Computed values

1. RbTlS2 (I4/mcm): r²SCAN+SOC valence-band spin splitting Δ_v 0.00 meV, VB spin-splitting coefficient α 0.00 eV Å, conduction-band spin splitting 0.00 meV, spin-splitting coefficient α_CB 0.00 eV Å